Simulation summary

We ran r2SCAN+SOC on NaAgMgF4 (Imma) and found that its r2SCAN gap with the coupling is 2.57 eV.
We ran r2SCAN+SOC on BaCaPtO3 (C2/m, monoclinic) and found that its r2SCAN gap with the coupling is 1.10 eV.
When Cs3InSb2 (Ibam, orthorhombic) is calculated with r2SCAN+SOC, the r2SCAN gap with the coupling is 0.98 eV.
When Na2TlTaO4 (I-42m, tetragonal) is calculated with r2SCAN+SOC, the r2SCAN gap with the coupling is 3.72 eV.
We ran r2SCAN+SOC on K4RhSbCl12 (P4/mmm) and found that its r2SCAN gap with the coupling is 0.21 eV.
When CsPb2O4 (R3m, rhombohedral) is calculated with r2SCAN+SOC, the r2SCAN gap with the coupling is 1.92 eV.
When ordered ZnTe0.5Se0.5 (Cm, monoclinic) is calculated with r2SCAN+SOC, the r2SCAN gap with the coupling is 1.46 eV. As measured, ZnTe0.5Se0.5 (alloy, F-43m) has a band gap of 2.3 eV.
We ran r2SCAN+SOC on C2H18MgN2O12S2 (P-1, triclinic) and found that its r2SCAN gap with the coupling is 6.32 eV.
When LiAcVN3 (Cmcm, orthorhombic) is calculated with r2SCAN+SOC, the r2SCAN gap with the coupling is 0.73 eV.
We ran r2SCAN+SOC on C12H19BiCl2N2 (P-1, triclinic) and found that its r2SCAN gap with the coupling is 3.65 eV.
We ran r2SCAN+SOC on CoAuO2 (R-3m, rhombohedral) and found that its r2SCAN gap with the coupling is 0.43 eV.
When Sr4P2O (Cmce) is calculated with r2SCAN+SOC, the r2SCAN gap with the coupling is 1.63 eV.